Simulation summary

## monoclinic HfO$_2$, defect pair of Ca incorporated on the Hf sublattice and Li at an interstitial site, charge 0, spin 1/2, about C1 symmetry, nucleus: Ca with 7 O at 2.21 to 2.41 Å and 1 Li at 2.34 Å, part of the defect, 2.36 Å from the atom with the most spin
PBEsol on HSE06 geometries results
remark: this charge is never the stable one; the isotropic part lacks core polarization
⁴³Ca Fermi-contact hyperfine constant: -0.76 MHz
anisotropic ⁴³Ca hyperfine constant b (A∥ = a + 2b): -1.43 MHz

## wurtzite AlN, defect pair of Ca incorporated on the Al sublattice and Hf incorporated on the Al sublattice, charge -1, spin 1/2, about C1 symmetry, nucleus: Ca with 4 N at 2.19 to 2.24 Å, part of the defect, 3.11 Å from the atom with the most spin
r2SCAN on HSE06 geometries results
remark: the isotropic part lacks core polarization
⁴³Ca Fermi-contact hyperfine constant: 0.61 MHz
anisotropic ⁴³Ca hyperfine constant b (A∥ = a + 2b): -0.96 MHz

## α-Al$_2$O$_3$ in R$\bar{3}$c, defect pair of Ca incorporated on the Al sublattice and Y incorporated on the Al sublattice, charge 0, spin 1/2, about C1 symmetry, nucleus: Ca with 6 O at 2.04 to 2.47 Å, part of the defect, 2.47 Å from the atom with the most spin
PBEsol on HSE06 geometries results
remark: the isotropic part lacks core polarization
⁴³Ca Fermi-contact hyperfine constant: 2.53 MHz
anisotropic ⁴³Ca hyperfine constant b (A∥ = a + 2b): -1.17 MHz